When ZrHf<sub>3</sub>C<sub>4</sub> (Pm-3m) is calculated with rev-vdW-DF2 (remark: doubtful: it includes the strain energy of another functional's geometry), the mixing energy relative to ZrC and HfC in the Fm-3m structure is 5.172 meV/atom.